First-principles data

Formula  Space group  Case  Theory  Remark  Result
Mg2YAg  Cmcm  neutral B interstitial, 32-atom cell, from the pure elements  LDA  doubtful: it includes the strain energy of another functional's geometry  E_form 0.9 eV
ordered LiGaSTe0.25Se0.75  P1  -  r²SCAN  -  hole effective mass (harmonic mean over directions) 0.634 m_0; excess enthalpy over a mechanical mixture of Cc LiGaSTe and Cc LiGaSSe 5.149 meV/atom